At the r²SCAN+rVV10 level, cubic Fr₂PtCl₆ (Fm3̄m) shows a mean Bader atomic volume of francium of 39.1 Å³, a mean Bader atomic volume of platinum of 14.2 Å³ and a mean Bader atomic volume of chlorine of 29.7 Å³.

According to DFT-r2SCAN, orthorhombic Pr₂Zn₅Pb (Cmcm) has a rigidity modulus of 46.1 GPa, a tensile modulus of 114 GPa, a Poisson's ratio of 0.24, a density of 7.97 g/cm3, a modulus of hydrostatic compression of 72.4 GPa and a universal elastic anisotropy (AU) of 0.24.

At the DFT-r2SCAN level, monoclinic SrSi(PO₄)₂ (C2/m) shows an energy separation between the two highest valence bands of 0.16 eV.

At the DFT-HSE06 level, hexagonal La₃ZnAlS₇ (P6₃) shows a theoretical band gap Eg of 3.31 eV.

At the DFT-r2SCAN level, SrNi2B2 (Cmcm) shows a Sr 4d partial density of states at the Fermi level per eV per Sr atom of 0.30, a Ni 3d partial density of states at the Fermi level per eV per Ni atom of 0.42 and a B 2p partial density of states at the Fermi level per eV per B atom of 0.22.

According to DFT-r2SCAN, orthorhombic YGeSi (Cmcm) has an unscreened free-carrier plasma energy ħω_p of 5.31 eV, a minimum Drude plasma frequency over polarization directions of 2.67 eV, an energy of the lowest plasmon mode of 15.53 eV, a plasmonic FOM (−Re ε/Im ε) at 633 nm of 0.20, a percentage of solar radiation absorbed by an opaque slab of 41 % and a luminous transmittance T_lum for a 10 nm thin film of 32 %.

According to DFT-r2SCAN, monoclinic Ag₂ZrSeS₂ (C2/m) has a density of states effective mass for electrons of 3.2 m_e, an effective conduction band density of states (300 K) of 1.4e+20 cm⁻³, an energy separation between the two lowest conduction bands of 0.21 eV, a mh* of 0.80 m_e, a m*_DOS,h of 1.6 m_e and a valence-band effective DOS at 300 K of 4.9e+19 cm⁻³.

At the DFT-r2SCAN level, tetragonal Pd₉PtSb₂ (P4/mmm) shows a formation energy from the elements of -0.27 eV/atom.

At the r²SCAN+rVV10 shifted to the HSE06 gap level, Tl2MnNp2S6 (C2/m) shows an index of refraction at 589 nm for light polarized perpendicular to the ab-plane of 2.71, a refractive index for 589 nm light polarised at an angle of 25° to the a-axis of 3.05 and a refractive index at 589 nm in a direction 25° from the b axis of 3.16.

At the r²SCAN+rVV10 level, monoclinic La₂SnSe₄ (C2/m) shows a minimum lanthanum–selenium bond distance d_min of 2.93 angstrom and a minimum tin–selenium bond distance d_min of 2.96 angstrom.

According to DFT-r2SCAN, orthorhombic TiIrP (Pnma) (remark: metallic, and in good metals electrons carry most of the heat) has a bulk modulus divided by modulus of rigidity of 2.23, a longitudinal sound velocity of 6.01 km/s, a transverse sound velocity of 3.18 km/s, an average speed of sound of 3.56 km/s, a characteristic Debye temperature Θ of 441 K and a minimum lattice thermal conductivity of 1.2 W m⁻¹ K⁻¹.

According to r²SCAN+U, monoclinic Mg₃FeO₄ (C2/m) has a n(Fe 3d) per atom summed over filled states of 6.2, an occupied Fe 3d band center relative to the valence band maximum of -3.38 eV, a n(O 2p) per atom summed over filled states of 5.5 and an occupied O 2p band center relative to the valence band maximum of -3.90 eV.

At the DFT-r2SCAN level, La2NiPt4As3 (P-4m2) shows a N(EF) with SOC of 0.61 per eV per atom.

According to DFT-r2SCAN, orthorhombic Sr₇GeN₆ (Pbcn) has an energy separation between the two highest valence bands of 0.00 eV.

According to DFT-r2SCAN, Ra2PtCmO6 (Fm-3m) has an electric field gradient Vzz at Ra of 0.00 ×10²¹ V/m², an electric field gradient Vzz at Pt of 0.00 ×10²¹ V/m², an electric field gradient Vzz at Cm of 0.00 ×10²¹ V/m², an electric field gradient Vzz at O of 10.7 ×10²¹ V/m², an EFG asymmetry parameter η at the O site of 0.00 and a magnitude of the O quadrupole coupling constant of 6.60 MHz.

At the r²SCAN+rVV10 shifted to the HSE06 gap level, triclinic C₂₈H₃₄N₄O₂ (P1̄) shows a theoretical E_onset − Eg of 0.11 eV, a direct absorption edge (α = 10 μm⁻¹) of 2.69 eV, a direct-transition absorption coefficient α(589 nm) of 0.00 per μm and a photovoltaic efficiency limit of a 0.5 μm film from direct optical transitions of 5.3 %.

According to DFT-r2SCAN, monoclinic BaAuH₂ (P2₁/c) has a me* along a of 0.51 m_e, an electron effective mass along b of 0.85 m_e and an effective electron mass along c* of 3.1 m_e.

At the r²SCAN+rVV10 level, monoclinic NbMo₂Te₆ (C2/m) shows an average volume per atom of 26.6 Å³ per atom.

At the r²SCAN+U level, MgZnMn2O6 (R3) shows a density of states effective mass for electrons of 6.1 m_e, an effective conduction band density of states (300 K) of 3.8e+20 cm⁻³, a splitting between the lowest CB and the next like-spin CB of 0.18 eV, an E_CBM(opposite spin) − E_CBM of 0.70 eV, a mh* of 3.9 m_e and a m*_DOS,h of 7.8 m_e.

At the DFT-r2SCAN level, orthorhombic Cu₃NbTe₂S₂ (Cmm2) shows a rigidity modulus of 25.9 GPa, a tensile modulus of 63.9 GPa, a Poisson's ratio of 0.23, a density of 5.33 g/cm3, a modulus of hydrostatic compression of 39.2 GPa and a universal elastic anisotropy (AU) of 0.29.

According to DFT-r2SCAN, hexagonal Mn₂Si (P6̄2m) has a plasma frequency ωp of 3.26 eV, a root-mean-square Fermi velocity of 3.92 ×10⁵ m/s, a ρ·λ of 19.5 ×10⁻¹⁶ Ω m², a plasma frequency along the direction where it is lowest of 2.69 eV, a largest principal plasma frequency of 4.17 eV and a product of resistivity and electron mean free path along the most favourable axis of 10.6 ×10⁻¹⁶ Ω m².

At the DFT-r2SCAN level, tetragonal SrAg₂Zn₂ (I4/mmm) shows an average volume per atom of 21.6 Å³ per atom.

According to DFT-r2SCAN, tetragonal Zr₂Pd₂AgAuIn₂ (P4̄m2) has a mean Bader atomic volume of zirconium of 14.2 Å³, a mean Bader atomic volume of palladium of 20.7 Å³, a mean Bader atomic volume of silver of 19.7 Å³, a mean Bader atomic volume of gold of 22.6 Å³ and a mean Bader atomic volume of indium of 18.1 Å³.

At the DFT-r2SCAN level, rhombohedral Ag₆RhF₁₂ (R3̄) shows a plasma frequency ωp of 0.60 eV, a root-mean-square Fermi velocity of 0.89 ×10⁵ m/s, a ρ·λ of 128 ×10⁻¹⁶ Ω m², a plasma frequency along the direction where it is lowest of 0.49 eV, a largest principal plasma frequency of 0.65 eV and a product of resistivity and electron mean free path along the most favourable axis of 112 ×10⁻¹⁶ Ω m².

According to DFT-r2SCAN, monoclinic Pb₂PtNpO₆ (C2/m) has a CBM effective mass of 2.20 m_e.

At the r²SCAN+rVV10 level, tetragonal Ga₂SnBi₂ (P4/mbm) shows a σ_abs/V for a small spherical nanoparticle in water at λ = 400–700 nm of 6.8 μm²/μm³ and a σ_abs/V for a small spherical nanoparticle in water at λ = 700–1350 nm of 1.7 μm²/μm³.

At the r²SCAN shifted to the HSE06 gap level, monoclinic NaScSi₂O₆ (C2/c) shows a direct absorption edge (α = 1 μm⁻¹) of 7.24 eV, a theoretical E_onset − Eg of 0.18 eV, a direct absorption edge (α = 10 μm⁻¹) of 7.49 eV, a direct-transition absorption coefficient α(589 nm) of 0.00 per μm and a photovoltaic efficiency limit of a 0.5 μm film from direct optical transitions of 0.0 %.

According to DFT-r2SCAN, cubic ThRu₄As₁₂ (Im3̄) has an energy above hull (E_hull) of 0.0 meV per atom, a cohesive energy per atom of 4.41 eV/atom, a density of 8.21 g/cm3 and a spin-orbit-corrected formation energy per atom of -0.549 eV/atom.

According to DFT-r2SCAN, tetragonal Ti₂AuGa (P4/mmm) has a plasma frequency ωp of 4.26 eV, a root-mean-square Fermi velocity of 4.57 ×10⁵ m/s, a ρ·λ of 13.4 ×10⁻¹⁶ Ω m², a plasma frequency along the direction where it is lowest of 2.76 eV, a largest principal plasma frequency of 4.84 eV and a product of resistivity and electron mean free path along the most favourable axis of 10.2 ×10⁻¹⁶ Ω m².

At the DFT-HSE06 level, monoclinic ScGaO₃ (C2/c) shows a theoretical band gap Eg of 5.30 eV.

At the r²SCAN+rVV10 level, orthorhombic RbPSe₆ (Pca2₁) shows a theoretical Eg (direct) of 2.13 eV.

According to DFT-r2SCAN, YFe4Zn (F-43m) has a magnetic moment at the Y site of -0.34 Bohr magnetons, a magnetic moment at the Fe site of 2.64 Bohr magnetons and a magnetic moment at the Zn site of -0.15 Bohr magnetons.